Relaxed structures from a DFT study of Mg on Si's site next to interstitial O in SiC (P63mc)

They can include metastable forms and reference structures, such as a clean host or a free molecule. Learned potentials proposed many of the starting structures, and made any amorphous part.

A periodic cell (C200MgOSi199, charge -2), relaxed in r2SCAN:
401
Lattice="15.3894 0 0 -7.6947 13.3276 0 0 0 20.1543" pbc="T T T"
Si 0 0.001 -0.001
Si 9.232 0.001 0
Si 12.311 0.001 0.002
Si -1.538 2.668 0.002
Si 1.538 2.668 -0.002
Si 10.772 2.667 0
Si -3.077 5.332 0.002
Si -0.001 5.333 0.001
Si 3.076 5.333 0.001
Si -1.539 7.997 0
Si 1.537 7.997 0.003
Si 4.615 7.997 0.002
Si -0.001 10.662 0.002
Si 3.076 10.662 0.004
Si 6.155 10.661 0.001
C 3.069 0.001 1.876
C 6.15 0.001 1.882
C 9.23 0.003 1.886
C 12.309 0.002 1.888
C 15.385 0.002 1.886
C -1.54 2.668 1.888
C 1.534 2.668 1.885
C 4.611 2.669 1.881
C 7.692 2.67 1.88
C 10.772 2.668 1.886
C -3.079 5.333 1.889
C -0.003 5.334 1.89
C 3.073 5.335 1.888
C 6.15 5.336 1.881
C 9.234 5.334 1.882
C -4.618 7.997 1.885
C -1.541 7.999 1.89
C 1.535 8 1.892
C 4.612 8.001 1.888
C 7.692 7.999 1.883
C -3.082 10.658 1.879
C -0.003 10.664 1.889
C 3.074 10.665 1.891
C 6.152 10.663 1.888
C 9.23 10.662 1.884
Si -0.003 1.779 2.52
Si 3.073 1.778 2.514
Si 6.151 1.783 2.512
Si 9.23 1.782 2.519
Si 12.31 1.779 2.52
Si -1.542 4.445 2.524
Si 1.536 4.445 2.522
Si 4.613 4.445 2.518
Si 7.691 4.449 2.511
Si 10.77 4.444 2.522
Si -3.081 7.11 2.522
Si -0.003 7.111 2.524
Si 3.074 7.111 2.523
Si 6.151 7.112 2.517
Si 9.231 7.111 2.516
Si -4.621 9.773 2.517
Si -1.542 9.777 2.522
Si 1.534 9.778 2.526
Si 4.612 9.777 2.523
Si 7.691 9.774 2.518
Si -6.162 12.439 2.514
Si -3.091 12.436 2.502
Si -0.003 12.443 2.519
Si 3.073 12.444 2.522
Si 6.152 12.441 2.52
C -0.005 1.778 4.412
C 3.067 1.776 4.402
C 6.148 1.784 4.395
C 9.229 1.787 4.406
C 12.312 1.778 4.409
C -1.542 4.445 4.417
C 1.534 4.445 4.415
C 4.61 4.447 4.407
C 10.77 4.445 4.413
C 7.688 4.46 4.392
C -3.082 7.111 4.416
C -0.004 7.113 4.417
C 3.071 7.114 4.416
C 6.148 7.119 4.405
C 9.229 7.116 4.404
C -4.625 9.773 4.408
C -1.544 9.78 4.417
C 1.532 9.782 4.42
C 4.608 9.782 4.416
C 7.687 9.776 4.41
C -6.168 12.437 4.404
C -3.106 12.43 4.38
C -0.009 12.447 4.41
C 3.071 12.447 4.414
C 6.15 12.44 4.411
Si 9.229 0.015 5.045
Si 12.308 0.003 5.041
Si 15.383 -0.001 5.036
Si 1.535 2.665 5.039
Si 4.608 2.665 5.032
Si 7.689 2.689 5.03
Si 10.771 2.664 5.043
Si 13.847 2.666 5.042
Si -0.004 5.334 5.043
Si 3.075 5.334 5.043
Si 6.151 5.342 5.032
Si 9.226 5.339 5.034
Si 12.305 5.333 5.045
Si -1.544 8.002 5.044
Si 1.534 8.004 5.044
Si 4.611 8.004 5.041
Si 7.689 7.999 5.037
Si 10.765 7.998 5.038
Si -3.091 10.665 5.035
Si -0.007 10.676 5.048
Si 3.07 10.674 5.048
Si 6.15 10.665 5.039
Si 9.226 10.662 5.035
Si -4.632 13.325 5.029
Si -1.578 13.324 4.996
C -1.622 13.308 6.84
C 9.219 0.028 6.931
C 12.314 0 6.925
C -1.538 2.667 6.927
C 1.531 2.667 6.923
C 4.596 2.663 6.902
C 7.689 2.701 6.891
C 10.785 2.658 6.917
C -3.081 5.334 6.93
C -0.003 5.337 6.929
C 3.072 5.337 6.929
C 9.228 5.346 6.902
C 6.146 5.353 6.902
C -1.543 8.005 6.93
C 1.533 8.008 6.931
C 4.607 8.01 6.926
C 7.688 8 6.922
C 10.766 7.998 6.922
C -3.094 10.659 6.919
C -0.007 10.681 6.94
C 3.066 10.682 6.937
C 6.151 10.663 6.926
C 9.223 10.659 6.922
C -4.645 13.321 6.911
C 7.687 13.324 6.92
Si 7.586 0.897 7.437
Si 4.586 0.891 7.541
Si 1.527 0.888 7.555
Si 10.777 0.892 7.575
Si 13.853 0.889 7.559
Si -0.002 3.557 7.56
Si 3.073 3.554 7.563
Si 6.124 3.574 7.565
Si 9.252 3.568 7.567
Si 12.31 3.554 7.569
Si -1.544 6.225 7.562
Si 1.536 6.227 7.561
Si 4.615 6.229 7.563
Si 7.689 6.214 7.552
Si 10.761 6.22 7.564
Si -3.09 8.887 7.558
Si -0.006 8.901 7.565
Si 3.071 8.902 7.561
Si 6.152 8.886 7.559
Si 9.227 8.882 7.557
Si -4.63 11.549 7.554
Si 7.69 11.55 7.557
Si -1.562 11.565 7.559
Si 1.525 11.593 7.574
Si 4.617 11.557 7.562
C 7.284 0.798 9.167
C 1.52 0.889 9.45
C 4.517 0.879 9.433
C 5.946 3.69 9.366
C 9.421 3.661 9.369
C 7.693 6.216 9.445
C 10.943 0.88 9.469
C 13.908 0.892 9.455
C 0.003 3.563 9.454
C 3.032 3.557 9.454
C 12.362 3.558 9.459
C -1.533 6.231 9.455
C 1.534 6.233 9.455
C 4.588 6.274 9.455
C 10.789 6.254 9.456
C -3.089 8.874 9.452
C 0 8.904 9.458
C 3.071 8.903 9.457
C 6.158 8.884 9.455
C 9.229 8.881 9.453
C -4.636 11.539 9.452
C -1.598 11.497 9.455
C 4.638 11.544 9.462
C 7.696 11.546 9.455
C 1.553 11.572 9.478
O 8.503 1.068 9.826
Si 4.604 2.683 10.045
Mg 7.653 2.757 10.048
Si -1.518 2.671 10.078
Si 1.528 2.668 10.074
Si 10.795 2.69 10.059
Si -3.075 5.336 10.07
Si 0.001 5.338 10.074
Si 3.076 5.336 10.069
Si 6.121 5.339 10.054
Si 9.259 5.319 10.053
Si -4.616 7.997 10.076
Si -1.541 8.005 10.074
Si 1.535 8.008 10.077
Si 4.607 8.014 10.078
Si 7.694 7.979 10.072
Si -3.105 10.633 10.077
Si -0.018 10.689 10.08
Si 3.094 10.658 10.088
Si 6.167 10.651 10.08
Si 9.228 10.651 10.075
Si -7.676 13.323 10.079
Si -4.656 13.322 10.07
Si -1.674 13.283 10.054
Si 4.717 13.323 10.09
Si 1.851 13.247 10.215
C -1.527 2.661 11.971
C 1.54 2.661 11.967
C 4.619 2.659 11.956
C 10.784 2.659 11.967
C -3.073 5.33 11.966
C 0.003 5.331 11.966
C 3.08 5.33 11.964
C 6.158 5.327 11.963
C 9.237 5.325 11.964
C -4.616 7.995 11.97
C -1.537 7.998 11.966
C 1.543 7.998 11.968
C 4.622 7.995 11.971
C 7.698 7.989 11.967
C -6.153 10.655 11.97
C -3.082 10.655 11.97
C 0.006 10.662 11.969
C 3.099 10.652 11.983
C 6.168 10.654 11.974
C -7.678 13.321 11.973
C -4.614 13.32 11.966
C -1.526 13.323 11.953
C 4.655 13.314 11.988
C 1.622 13.286 12.056
C 7.702 2.658 12.152
Si 0.009 1.773 12.599
Si 3.09 1.776 12.586
Si 6.179 1.786 12.596
Si 9.232 1.784 12.615
Si 12.318 1.775 12.597
Si -1.537 4.44 12.592
Si 1.545 4.44 12.59
Si 4.628 4.433 12.584
Si 7.699 4.415 12.608
Si 10.769 4.434 12.589
Si -3.077 7.104 12.592
Si 0.003 7.108 12.593
Si 3.084 7.104 12.593
Si 6.161 7.092 12.591
Si 9.237 7.091 12.59
Si -4.615 9.767 12.599
Si -1.537 9.775 12.593
Si 1.547 9.774 12.598
Si 4.631 9.761 12.605
Si 7.702 9.761 12.597
Si -6.144 12.433 12.6
Si -3.065 12.438 12.591
Si 0.021 12.441 12.588
Si 6.181 12.431 12.61
Si 3.132 12.414 12.659
C 0.006 1.772 14.497
C 3.078 1.773 14.49
C 6.139 1.761 14.513
C 9.261 1.764 14.524
C 12.322 1.771 14.5
C -1.535 4.44 14.493
C 1.542 4.44 14.491
C 4.621 4.438 14.492
C 10.776 4.438 14.496
C 7.699 4.463 14.519
C -3.074 7.106 14.492
C 0.004 7.107 14.492
C 3.082 7.106 14.493
C 6.158 7.106 14.494
C 9.239 7.107 14.494
C -4.613 9.77 14.497
C -1.534 9.773 14.493
C 1.547 9.774 14.497
C 4.626 9.767 14.502
C 7.701 9.768 14.496
C -6.149 12.433 14.497
C -3.074 12.433 14.492
C 0.008 12.442 14.495
C 3.109 12.423 14.537
C 6.172 12.432 14.506
Si 6.158 0 15.118
Si -1.533 2.663 15.115
Si 1.545 2.663 15.111
Si 4.62 2.658 15.115
Si 7.698 2.662 15.092
Si 10.781 2.66 15.123
Si 0.004 5.329 15.111
Si 3.085 5.326 15.11
Si 6.161 5.329 15.118
Si 9.235 5.33 15.119
Si 12.312 5.327 15.112
Si -4.615 7.992 15.112
Si -1.536 7.995 15.112
Si 1.544 7.995 15.113
Si 4.623 7.99 15.115
Si 7.699 7.989 15.113
Si -6.151 10.657 15.116
Si -3.074 10.661 15.112
Si 0.005 10.666 15.113
Si 3.09 10.652 15.132
Si 6.165 10.656 15.121
Si -7.684 13.324 15.119
Si -4.61 13.326 15.111
Si 1.554 13.325 15.124
Si 4.636 13.325 15.132
C 0.005 -0.001 17.01
C 3.082 -0.001 17.004
C 12.321 0 17.019
C -1.534 2.666 17.008
C 1.541 2.666 17.004
C 4.615 2.666 17.009
C 7.697 2.663 17.001
C 10.781 2.666 17.015
C -3.074 5.33 17.005
C 0.002 5.331 17.004
C 3.079 5.33 17.004
C 6.154 5.331 17.011
C 9.24 5.331 17.012
C -4.614 7.994 17.005
C -1.536 7.996 17.004
C 1.541 7.995 17.006
C 4.618 7.994 17.008
C 7.697 7.994 17.006
C -6.154 10.66 17.006
C -3.075 10.66 17.004
C 0.003 10.66 17.006
C 3.082 10.655 17.018
C 6.159 10.659 17.011
C -1.536 13.322 17.011
C 1.544 13.321 17.016
Si 1.543 0.889 17.633
Si 4.621 0.888 17.633
Si 7.698 0.889 17.632
Si 10.776 0.889 17.639
Si 13.856 0.89 17.641
Si 0.003 3.554 17.634
Si 3.08 3.554 17.634
Si 6.159 3.551 17.631
Si 9.234 3.551 17.632
Si 12.315 3.555 17.638
Si -1.537 6.219 17.633
Si 1.541 6.218 17.634
Si 4.618 6.217 17.637
Si 7.697 6.216 17.634
Si 10.776 6.217 17.636
Si -3.076 8.883 17.632
Si 0.002 8.884 17.634
Si 3.08 8.881 17.64
Si 6.158 8.881 17.636
Si 9.236 8.882 17.633
Si -4.614 11.549 17.632
Si -1.536 11.549 17.635
Si 1.541 11.548 17.641
Si 4.621 11.549 17.641
Si 7.698 11.549 17.637
C 1.538 0.891 19.528
C 4.616 0.889 19.528
C 7.695 0.889 19.53
C 10.773 0.889 19.534
C 13.852 0.891 19.535
C 0 3.556 19.53
C 3.075 3.556 19.53
C 6.155 3.554 19.528
C 9.234 3.554 19.529
C 12.314 3.556 19.534
C -1.538 6.221 19.531
C 1.538 6.221 19.531
C 4.614 6.221 19.532
C 7.694 6.22 19.53
C 10.775 6.22 19.531
C -3.077 8.883 19.527
C 0 8.885 19.531
C 3.076 8.884 19.535
C 6.155 8.884 19.532
C 9.234 8.884 19.529
C -4.617 11.55 19.527
C -1.539 11.548 19.531
C 1.538 11.549 19.535
C 4.617 11.55 19.535
C 7.694 11.551 19.532
Si 3.076 0.001 20.147
Si 4.615 2.667 20.15
Si -3.078 10.659 20.149
Si 6.155 0 20.151
Si 7.694 2.667 20.151
Si 6.154 5.331 20.151
Si 9.235 5.331 20.151
Si -4.616 7.996 20.152
Si 7.694 7.996 20.152
Si -6.156 10.661 20.151
